Computed values

formula  space group  system  method  result
rhombohedral CdHg3ZnS5  R3m  under an applied pressure of 2 GPa  r²SCAN50  atomic volume 23.3 Å3/atom
TaNbPt2S6Se2  Cm  -1.5% biaxial strain in the (001) plane  rMS-RPBEl  calculated energy band gap 0.00 eV
tetragonal Al5AsSb4  I-4m2  -  LDA  calculated direct band gap 0.841 eV
monoclinic OsTlOCl4  C2/m  biaxially strained by +3% in the (100) plane, cell otherwise fixed  HISS  calculated energy band gap 0.00 eV
Ga2AlN3  P3m1  +1% uniaxial strain along [0001]  PBEsol on HSE06 bands + spin-orbit coupling  directionally averaged electron mobility at room temperature 1492 cm²/Vs; electron mobility μ_e in the loading direction at room temperature 1550 cm²/Vs; average μ_e perpendicular to the stress direction at room temperature 1463 cm²/Vs; μ_p at room temperature (isotropic average) 64.97 cm²/Vs; μ_h along the stress axis at room temperature 14.80 cm²/Vs; average hole mobility perpendicular to the stress at room temperature 90.06 cm²/Vs
orthorhombic Al4S4TeSe  Imm2  -  MACE-MPA-0+D3(BJ) (machine-learned potential)  atomic volume 24.0 Å3/atom
cubic NaLi3Cl3Br  Pm-3m  -  BEEF-vdW  calculated energy band gap 5.71 eV
monoclinic Nb3Ru  C2/m  -  HSE06  atomic volume 16.5 Å3/atom